Calculated properties

Q: What does r²SCAN give for an In atom (bonded to 5 O; 2.77 Å from the defect) at interstitial H (charge -1; as H on metal; nearest metals In at 1.8 Å, In at 2.0 Å, In at 2.8 Å, In at 3.0 Å and In at 3.4 Å) in amorphous InGaZnO_x (In/Ga/Zn molar ratio 3/1/2) (remark: not checked against measurements; a learned potential made the glass; usually not the lowest form at this charge; includes a lasting rearrangement of the glass; without the cell's charged background, about 0.2 eV higher per unit of positive charge; with the core hole its sign may differ)?
A: The In 1s BE shift (initial state only) vs. mean In BE of the defect-free film is 0.05 eV and the initial-state In 1s core-level binding energy shift relative to the same atom in the defect-free structure is 0.10 eV.

Q: What does PBEsol + Boltzmann transport with a constant mean free path give for PdPb2 (I4/mcm) (r2SCAN structure) (remark: the same calculation in r2SCAN missed its lab check; a component's sign depends on the scattering that is assumed)?
A: The weak-field ordinary Hall coefficient at 295 K with the magnetic field along the a axis is -0.948 ×10⁻¹⁰ m³/C, the low-field ordinary Hall coeff. (295 K, B ∥ c, n-type negative) is -2.66 ×10⁻¹⁰ m³/C and the orientation-averaged normal Hall coefficient at 295 K (low field, negative for n-type conduction) is -1.52 ×10⁻¹⁰ m³/C.

Q: What does r²SCAN+rVV10 give for the reaction aniline → NHPh* + H* (by N-H scission, opening one of the surface's Si-O bonds) on Si-CH₃-terminated amorphous SiO₂ (4.1 groups per nm²) (1.45 nm² surface unit cell) (remark: not checked against measurements; may include the release of crowding strain; one patch of a glass that a learned potential made; the slab may have a lower form)?
A: The final-state energy with products adsorbed, relative to reactants at infinite separation is -0.45 eV.

Q: What does HSE06 ΔSCF on r²SCAN+rVV10 geometries give for a C atom (bonded to 3 H and N; one of 8 alike) of gaseous tetrakis(dimethylamino)germane (Ge(NMe2)4) (isolated molecule)?
A: The C 1s core ionization energy (vacuum-level reference, calibrated using one measured peak) is 290.99 eV and the C 1s binding energy shift relative to C bonded to 4 H in gas-phase CH₄ is 0.15 eV.

Q: What does PBE0-D3(BJ)//ωB97X-D3(BJ) give for gaseous IrI (name: iridium monoiodide) (remark: not checked against measurements)?
A: The ionisation energy (vertical) is 8.44 eV.

Task: estimate the ωB97M-V//ωB97X-D3(BJ) result for the gas-phase dissociative electron attachment e⁻ + TiCl3(OSiMe3) → TiCl2(OSiMe3)⁻ + Cl (remark: not checked against measurements).
Answer: thermochemical threshold at 0 K 2.26 eV

Q: What does HSE give for CuNbTe₂ (P2₁/m, No. 11) (DFT-r2SCAN optimised structure, b0 < a0 < c0)?
A: The resistivity-mean free path product ρλ in the constant-λ approximation (from the orientationally averaged conductivity) is 43.7 ×10⁻¹⁶ Ω m².

Q: What does r²SCAN ΔSCF give for a Zn atom (neighbours O at 1.95, 1.99, 2.03 and 2.04 Å; nearest metal Zn at 2.95 Å; 2.43 Å from the defect) at interstitial H (charge +1; as a hydroxyl; nearest metals Ga at 2.3 Å, Zn at 2.4 Å, Zn at 2.5 Å, Ga at 2.6 Å and Zn at 3.2 Å) in melt-quenched amorphous InGaZnO₄ (quench rate 3 K/ps) (remark: not checked against measurements; a learned potential made the glass; without the cell's charged background, about 0.2 eV higher per unit of positive charge)?
A: The Zn 2p chemical shift in binding energy, referenced to the average of all Zn sites in the defect-free film is 0.44 eV.

Task: estimate the scalar-relativistic r²SCAN result for the O–Cl pair (neutral atoms, isolated) (in the lowest electronic state located).
Answer: energy of the HOMO with the atoms 0.35 Å apart -3.95 eV, energy of the HOMO with the atoms 0.4 Å apart -3.88 eV, energy of the HOMO with the atoms 0.45 Å apart -3.90 eV, energy of the HOMO with the atoms 0.5 Å apart -4.28 eV, energy of the HOMO with the atoms 0.6 Å apart -4.80 eV and energy of the HOMO with the atoms 0.7 Å apart -3.75 eV

Task: estimate the PBE0-D3(BJ)//ωB97X-D3(BJ) result for the encounter complex for gas-phase conversion of RhF₆ and SiH₂Cl₂ into RhClF₅ and SiH₂ClF by ligand exchange (quartet spin state) (remark: not checked against measurements).
Answer: 298 K enthalpy referenced to the isolated reactants -73.8 kJ mol⁻¹

Task: estimate the PBE0-D3(BJ)//ωB97X-D3(BJ) result for ion-pair production in the gas phase (e + HOBr → OH⁺ + Br⁻ + e) (remark: not checked against measurements).
Answer: thermochemical threshold at 0 K 11.74 eV

Task: estimate the r²SCAN-D4//ωB97X-D3(BJ) result for an intermediate of the gas-phase ligand exchange Ti(CH3CH(CH3)O)4 + AlH3 → TiH(CH3CH(CH3)O)3 + AlH2(CH3CH(CH3)O) (on the singlet surface, new bonds made with the old ones still present) (remark: not checked against measurements).
Answer: 298 K enthalpy referenced to the isolated reactants -149.2 kJ mol⁻¹

Q: What does DD-PBE0 on HSE06 geometries give for a vacancy on the carbon sublattice in beta-SiC (3C polytype, charge +1, spin 1/2, about Cs symmetry, nucleus: Si with 3 C at 1.86 to 1.90 Å, with the most spin)?
A: The net unpaired spin inside the atomic Voronoi polyhedron is 0.161 electrons.

Task: estimate the HSE06-D3(BJ)//r²SCAN+rVV10 with a ωB97M-V cluster correction result for the reaction Si-H* + MoO2Cl2 → Si-MoO2Cl* + HCl (ligand exchange on a hydrogen-ended surface) on Si(100)-(2×1), with one H on each dimer atom (1.18 nm² cell) (remark: not checked against measurements).
Answer: Ea (relative to the adsorbed state) 1.49 eV, ETS − E(separated reactants) 0.89 eV, ΔE‡_rev (adsorbed products) 0.73 eV and effective energy barrier including the desorption step (largest climb from any state to any later state) 1.49 eV

Task: estimate the optB88-vdW//r²SCAN+rVV10 result for bis(ethylcyclopentadienyl)ruthenium adsorbed on a full inhibitor layer of hexafluoroacetylacetone (enol) (bound by Hhfac + NH2* → C5HO2F6* + NH3; 1.7 per nm²), less one molecule per cell, on amorphous Si₃N₄ with 4.3×10¹⁴ cm⁻² NH₂ and 4.3×10¹⁴ cm⁻² NH (1.16 nm² surface unit cell) (remark: not checked against measurements; one patch of a glass that a learned potential made; the slab has a lower form).
Answer: ΔE_ads for the molecularly adsorbed state (negative = stable) -1.49 eV

Q: What does HSE06 ΔSCF on r²SCAN+rVV10 geometries give for a C atom (in C4H9S; bonded to 3 H and C) of reacted BuSH (split into C4H9S (on Zr) and H (on O)) on hydroxylated m-ZrO₂(1̄11) at a bridging OH coverage of 4.5 nm⁻² (surface coverage 0.75 nm⁻²) (remark: not checked against measurements; other products may be lower)?
A: The core-level C 1s binding-energy shift (relative to C bonded to 3 H and C in gaseous BuSH) is -1.48 eV.

Task: estimate the ωB97X-D3(BJ) result for gaseous ReS⁻ (quintet, anion of: rhenium monosulfide).
Answer: zero-point energy correction 0.030 eV and harmonic wave number ν̃_harm 490 cm-1

Q: What does rev-vdW-DF2 give for the reaction EtCpH* → (EtCp)* + H* on Ni/Si-terminated NiSi(010) (axes b < a < c) (EtCpH: 1-ethylcyclopentadiene) (remark: not checked against measurements)?
A: The reaction energy with each species adsorbed separately is 0.06 eV.

Task: estimate the RPBE//r²SCAN+rVV10 result for the reaction 1/2 Br2(g) → Br(surface) on Cu(100) slab, initially bare, with Br surface coverage of 7.9 atoms per square nanometre (surface unit cell of 1.01 nm²) (remark: r2SCAN+rVV10 missed its lab check).
Answer: integral reaction energy at this coverage, averaged from zero coverage -1.27 eV and average reaction energy from 3.9 per nm² to this coverage -0.98 eV

Q: What does RPBE//r²SCAN+rVV10 give for the etch step *Ni + *F → NiF(g) (the Ni is an adatom, and takes F from the terrace) on NiAl(110) with 1.1 F per nm² on its terrace (0.92 nm² cell) (remark: not checked against measurements; the open-shell product is less sure)?
A: The desorption energy of the gaseous reaction product is 3.05 eV and the energy to desorb the gaseous product from its lowest-energy adsorbed form found is 3.26 eV.

Q: What does optB88-vdW//rev-vdW-DF2 give for NH₂* on Rh(111) with C5H5 preadsorbed at 1.3 nm⁻² (1.57 nm² surface supercell) (remark: the same calculation in rev-vdW-DF2 missed its lab check on clean surfaces; the clean surface's cell may differ in width)?
A: The adsorption energy relative to that on the clean surface (positive = destabilized) is 0.08 eV.

Q: What does r²SCAN-D4//ωB97X-D3(BJ) give for dissociative electron attachment to gas-phase MgCl(NH₂) yielding Mg(NH₂)⁻ + Cl (remark: not checked against measurements)?
A: The thermochemical threshold at 0 K is 3.87 eV.

Task: estimate the RPBE//rev-vdW-DF2 result for CNH adsorbed on Al-terminated Al3Ta(110) (remark: the same calculation in rev-vdW-DF2 missed its lab check).
Answer: ΔE_form with CH₄, NH₃ and H₂ gases as the energy reference 2.98 eV

Q: What does RPBE//rev-vdW-DF2 give for RuAl(111) surface (Pm3̄m, No. 221) (outer planes as cut: Al/Ru/Al/Ru at depths of 0.0/0.9/1.7/2.6 Å) (remark: not checked against measurements)?
A: The surface formation energy (at mid-range chemical potentials) is 2.2 J m⁻².

Q: What does transition-state theory with Eckart tunneling on ωB97M-V//ωB97X-D3(BJ) give for the exchange reaction WOCl₄(g) + SiH₂I₂(g) → WOCl₃I(g) + SiH₂ClI(g) (remark: not checked against measurements)?
A: The log₁₀[k∞(100 °C)/(cm³ molec⁻¹ s⁻¹)] is -26.6, the log₁₀[k∞(200 °C)/(cm³ molec⁻¹ s⁻¹)] is -24.2, the log₁₀[k∞(300 °C)/(cm³ molec⁻¹ s⁻¹)] is -22.7 and the log₁₀[k∞(400 °C)/(cm³ molec⁻¹ s⁻¹)] is -21.5.

Q: What does ωB97M-V//ωB97X-D3(BJ) give for gaseous C8H11 (SMILES C[C](C)C1=CC=CC1) (remark: not checked against measurements)?
A: The first adiabatic ionization energy is 6.31 eV.

Q: What does CCSD(T)//ωB97X-D3(BJ) give for the electron-induced loss of a singly charged hydrogen cation from gas-phase SnH₃(CF₃) leaving neutral SnH₂(CF₃) and 2 free electrons (remark: not checked against measurements)?
A: The thermochemical threshold at 0 K is 16.84 eV.

Q: What does ωB97M-V//ωB97X-D3(BJ) give for gaseous IrF2(OH) (name: difluoro(hydroxo)iridium)?
A: The cation relaxation energy (E_relaxed − E_neutral geometry) is -0.66 eV and the E(anion, optimized) − E(anion, neutral geometry) is -0.54 eV.

Task: estimate the HSE06 on r²SCAN+rVV10 geometries result for orthorhombic Pca2_1 ZrO₂ with Gd and Sc on 3.12% and 3.12% of the cation sites and compensating V_O on 1.56% of the O sites (zero stress, single Zr₃₀GdScO₆₃ SQS, lowest-energy unconstrained switching path found, 32 f.u. reversed) (remark: 4f levels left out).
Answer: computed bandgap energy (at the transition state) 5.2 eV

Task: estimate the ωB97M-V//ωB97X-D3(BJ) result for gaseous SiMe3(SH) (name: trimethyl(sulfanyl)silane) (remark: not checked against measurements).
Answer: ionisation energy (vertical) 9.29 eV and first adiabatic ionization energy 8.98 eV

Task: estimate the HSE result for an oxygen divacancy in C-type Y₂O₃ (charge -1, spin 1/2, about C2 symmetry, nucleus: O with 4 Y at 2.22 to 2.34 Å, 2.34 Å from the atom with the most spin, mean of 2 alike).
Answer: ¹⁷O isotropic hyperfine coupling constant -6.17 MHz, ¹⁷O anisotropic HFCC A_aniso (A∥ = A_iso + 2A_aniso) -2.35 MHz, ¹⁷O quadrupole coupling constant -1.08 MHz, electric field gradient asymmetry parameter 0.44, net unpaired spin inside the atomic Voronoi polyhedron 0.052 electrons and s-projected spin magnetization within the atom's PAW sphere 0.001 electrons

Q: What does r²SCAN+rVV10 give for the reaction [C4H10O3P]H* + Mo(NtBu)2(NMe2)2 → [C4H10O3P]Mo(NtBu)2(NMe2)* + HNMe2 (Mo(NtBu)2(NMe2)2 = bis(tert-butylimido)bis(dimethylamido)molybdenum) at a full inhibitor layer of butylphosphonic acid (bound by BuPO3H2 → PC4H10O3* + ½ H2; 5.4 per nm²), less one molecule per cell, on clean W(110) (1.48 nm² surface unit cell) (remark: not checked against measurements; from a constrained structure, not a true saddle; other bonds change too; the reference layer relaxed to a lower form; the top may be a constrained point on the way into the layer)?
A: The energy of the transition state with respect to the separated reactants is 0.27 eV and the activation energy Ea referenced to the adsorbed state is 0.95 eV.